Computed values

Formula & Space group & Functional & Worst-axis resistivity scaling figure of merit ρ$_0$ × λ [×10⁻¹⁶ Ω m²] & Spin polarization of the current [%] \\
\hline
Ni$_{14}$RuGa & Amm2, #38 & DFT (r2SCAN) & 13.2 & 40 \\
MnIrS3 & R-3 & DFT (r2SCAN) & 56.8 & 100 \\